Computed values

CoNiSi₄ (Pmmn, no. 59), (100)-oriented surface, 7.5 Å film / r²SCAN / computed energy gap 0.00 eV
HgZnSeS (R3m, no. 160) / Stillinger-Weber (force field) / bulk modulus K 68 GPa
PdCo₃Si₈ (Cmmm, no. 65), neutral N interstitial (Nᵢ), 24-atom cell, from the pure elements / PW91 (remark: doubtful: it includes the strain energy of another functional's geometry) / energy of formation 1.90 eV
ZrTa₅C₆ (P-3m1, no. 164), S replacing C (S_C) (site 1 of 3), 1 in 24 / r²SCAN / a 3.199 Å / c 15.71 Å / mean distance between the dopant and its 6 nearest neighbours 2.463 Å / volume change per atom 1.886 %
In₂GaP₃ (Imm2, no. 44), (010)-oriented surface, 12.1 Å film / HSE06@PBE / CBM depth below vacuum 3.58 eV
AgSbSeTe (P3m1, no. 156), (11-20)-oriented surface, 4.2 Å film / PBE / CBM depth below vacuum 3.38 eV
Ag₃Au₃Sn₂ (P-6m2, no. 187), Sb replacing Sn (Sb_Sn) (site 2 of 2), 1 in 6 / r²SCAN / a 6.088 Å / c 4.759 Å / mean distance between the dopant and its 12 nearest neighbours 3.033 Å / volume change per atom 0.513 %
alpha-alumina, N replacing O (N_O), 1 in 24 / PBE (remark: doubtful: it includes the strain energy of another functional's geometry) / substitution energy E_sub 5.21 eV